{"compound": "monoclinic HfO2", "space_group": "P21/c", "system": "S on O's site next to S on O's site, charge +1, spin 1/2, on the O site with 3 Hf at a mean 2.08 Å and the O site with 3 Hf at a mean 2.08 Å, about C1 symmetry, nucleus: O with 4 Hf at 2.17 to 2.24 Å, 2.78 Å from the atom with the most spin", "method": "r²SCAN on HSE06 geometries", "remark": "this charge is never the stable one; the sign means little, as η is near 1", "quadrupole coupling eQVzz/h of ¹⁷O [MHz]": -0.77}
{"compound": "m-zirconia", "system": "cobalt-for-zirconium substitution, charge +2, spin 5/2, about C1 symmetry, nucleus: O with 1 Co at 1.99 Å and 3 Zr at 2.22 to 2.67 Å, 1.99 Å from the atom with the most spin", "method": "r²SCAN on HSE06 geometries", "remark": "a lower, rearranged state exists; the ground state is unsure", "quadrupole coupling eQVzz/h of ¹⁷O [MHz]": -3.70, "net spin on the atom (in its Voronoi cell) [electrons]": 0.126}